Calculations on a neutral Ag vacancy in CaAg2Cu9 (space group C2/m) (36-atom cell) with DFT-HSE06 yield a DOS near EF (about ±0.4 eV) of 0.265 states/eV per atom.